First-principles data

1. rhombohedral CZr2 (R-3m), NM calculation: r2SCAN density ρ 6.21 g/cm³, E_coh 7.05 eV atom⁻¹, DOS(EF) 0.525 per eV per atom